Compound, Space group, Case, Method, Remark, Ionization potential [eV]
orthorhombic TiGeO4(010) surface, Cmmm, thickness t = 12.9 Å, LDA, -, 7.94
orthorhombic LiAgF2(100) surface, Pmn2_1, thickness t = 4.7 Å, GGA-PBE, -, 5.90
monoclinic In3Ga3Sb2As4(010) surface, Cm, thickness t = 12.8 Å, r²SCAN, -, 4.78
orthorhombic PdPtS2(110) surface, Pmm2, thickness t = 15.1 Å, GGA-PBEsol, -, 5.46
orthorhombic GeSiO4(100) surface, Cmmm, thickness t = 12.1 Å, GGA-PBE, -, 8.02
monoclinic W2MoS5Se, Cm, "2D form, 2-layer", PBE+D3(BJ), doubtful, 5.43
Ge3N4, -, "(0001)-oriented slab, approximately 8 Å thick, with As on the outermost N sites", HSE06@PBE, -, 6.36
tetragonal HfO2(100) surface, P4_2/nmc, thickness t = 5.3 Å, RPBE, -, 4.41